4H-SiC, Os substituting for Si (Os_Si), 4H polytype, charge -1, spin 1/2, on the hexagonal site of Si, about Cs symmetry, nucleus: C with 4 Si at 1.88 to 1.90 Å, 4.77 Å from the atom with the most spin by hybrid DFT (HSE06) → isotropic ¹³C hyperfine coupling a 15.1 MHz, axial ¹³C hyperfine coupling b (A∥ = a + 2b) 0.72 MHz, net spin on the atom (in its Voronoi cell) 0.009 electrons, net s spin on the atom (in its PAW sphere) 0.002 electrons, net p spin on the atom (in its PAW sphere) 0.004 electrons